Computed values

Task: estimate the SevenNet-l3i5+D3(BJ) (machine-learned potential) result for AuGaSeTe (I212121) (remark: without LO-TO splitting).
Answer: highest phonon wavenumber at q = 0 (without LO–TO splitting) 193 cm-1